First-principles data

monoclinic GaInNAs in Cm, no. 8, phosphorus on the nitrogen site (P_N) (next to 1 Ga and 3 In), sublattice concentration 1/8 / PET-OMAD-S (machine-learned potential) / substitution energy: -0.27 eV
layered NbLiO₂, tin on the niobium site (Sn_Nb), sublattice concentration 1/8 / DFT-LDA (remark: doubtful: it includes the strain energy of another functional's geometry) / substitution energy: 6.00 eV
wolframite-type InVO4 in P2/c, Br substituting for O (2-fold site), 1 in 16 / WC (remark: doubtful: it includes the strain energy of another functional's geometry) / substitution energy: 2.90 eV
tetragonal intermetallic ScRhAu₂ in I4/mmm, no. 139, hafnium on the scandium site (Hf_Sc), sublattice concentration 1/9 / SOGGA (remark: doubtful: it includes the strain energy of another functional's geometry) / substitution energy: -0.32 eV
tetragonal intermetallic CrAu₆In in P4/mmm, no. 123, cobalt on the chromium site (Co_Cr), sublattice concentration 1/4 / HSE06 hybrid DFT (remark: not the ground state) / substitution energy: 0.19 eV
monoclinic calcium aluminum oxide (CaAl₄O₇) in C2/c, no. 15, carbon on the oxygen site (C_O) (site 1 of 4), sublattice concentration 1/28 / DFT-LDA (remark: doubtful: it includes the strain energy of another functional's geometry) / substitution energy: 9.67 eV
ZrSn2S6 in P-31m, N substituting for S, 1 in 18 / HSE06+D3(BJ) (remark: doubtful: it includes the strain energy of another functional's geometry) / substitution energy: 3.16 eV
fcc Au, zirconium at a substitutional site (Zr_Au), sublattice concentration 1/27 / r2SCAN+SOC (remark: doubtful) / substitution energy: -1.61 eV